Calculated properties

According to r2SCAN+rVV10, Cs3PaCl7 (Cm) has a volume of 37.2 Å³ per atom.

At the r2SCAN meta-GGA level, La$_{2}$Cu$_{3}$AgGe$_{4}$ (P$\bar{4}$m2, No. 115) shows a volume of 18.8 Å³ per atom.